With r2SCAN, we obtain for La2FeC4 [Ibam] a smallest carbon–carbon separation d_min of 1.35 Å, a Fe–C nearest-neighbor distance of 2.00 Å and a La–C nearest-neighbor distance of 2.58 Å.
With r2SCAN, we obtain for NiIr3Ge4 [Pm] a Ni 3d contribution to N(EF) in states per eV per Ni atom of 0.28, an Ir 5d contribution to N(EF) in states per eV per Ir atom of 0.37, a Ge 4s contribution to N(EF) in states per eV per Ge atom of 0.032 and a Ge 4p contribution to N(EF) in states per eV per Ge atom of 0.20.
With r2SCAN, we obtain for MgIr2 [P63/mmc] an Ir 5d contribution to N(EF) in states per eV per Ir atom of 0.95.
Calculations on YMg7 [P-6m2] with r2SCAN yield an absorptive part of the interband relative permittivity at 0.5 eV of 155, an absorptive part of the interband relative permittivity at 0.75 eV of 62, an absorptive part of the interband relative permittivity at 1 eV of 42, an absorptive part of the interband relative permittivity at 1.25 eV of 37, an absorptive part of the interband relative permittivity at 1.5 eV of 33 and an absorptive part of the interband relative permittivity at 2 eV of 12.
Calculations on Ca3Ag2In4 [C2/m] with r2SCAN yield an average Bader volume of Ca of 15.2 Å^3, an average Bader volume of Ag of 29.5 Å^3 and an average Bader volume of In of 31.3 Å^3.
Calculations on ordered Sr0.25Ca0.75S [P4/mmm] with r2SCAN yield a volume of 24 Å^3/atom.
Calculations on Ca2AlOsO6 [P21/c] with r2SCAN yield a ΔE_hull of 0.0 meV per atom, an E_coh per atom of 5.92 eV atom⁻¹, a mass per unit volume of 6.05 g/cc and a SOC-corrected formation energy of -2.633 eV atom⁻¹.
Calculations on SrY3Ir8 [R3m] with r2SCAN yield a reflectance at a wavelength of 450 nm of 64 %, a reflectance at a wavelength of 550 nm of 68 %, a reflectance at a wavelength of 633 nm of 69 % and a reflectance at a wavelength of 650 nm of 70 %.
With r2SCAN, we obtain for Zr2CoNiIr2Al2 [P-4m2] a logarithmic volume derivative of the magnetic moment of 1.00 and a bulk modulus of 189 GPa.
Calculations on ordered KLiSe0.5S0.5 [P4mm] with r2SCAN yield an E(VB) − E(VB−1) of 0.00 eV.
With r²SCAN+rVV10, we obtain for Ag2GeTe3 [Cc] a mean atoms-in-molecules (AIM) charge on Ag of 0.14 e, a mean atoms-in-molecules (AIM) charge on Ge of 0.44 e and a mean atoms-in-molecules (AIM) charge on Te of -0.24 e.
With r2SCAN, we obtain for LaRhGeF [P4/nmm] a C11 of 195 GPa, a C12 of 79.7 GPa, a C13 of 84.5 GPa, a C33 of 132 GPa, a C44 of 65.3 GPa and a C66 of 75.7 GPa.